Task: estimate the r²SCAN result for the Σ51 (772)[1-10] symmetric tilt grain boundary in bcc Ta (remark: may depend on the cell's size).
Answer: distance from the centre of the largest interstitial void to the nearest atomic nucleus 2.19 Å

Task: estimate the r²SCAN result for (33-68)[1-100] symmetric tilt grain boundary in hcp Ru.
Answer: distance from the centre of the largest interstitial void to the nearest atomic nucleus 2.26 Å

Q: What does r²SCAN give for the fault with a rigid-body translation of about [0.7 -0.7 0.5] originating from a 1/2[1 -1 1] antiphase domain boundary on (1 1 0) in CsCl-structure NiAl (remark: it slid to another displacement vector as it relaxed)?
A: The largest interstitial site radius, center to nearest nucleus is 1.78 Å.

Task: estimate the r²SCAN result for the Σ5 (110)/(7-10) asymmetric tilt grain boundary with a [001] tilt axis in FCC Al.
Answer: distance from the centre of the largest interstitial void to the nearest atomic nucleus 2.32 Å

Task: estimate the r²SCAN result for the Σ51 (551)[1-10] symmetric tilt grain boundary in bcc W (remark: may depend on the cell's size).
Answer: distance from the centre of the largest interstitial void to the nearest atomic nucleus 2.11 Å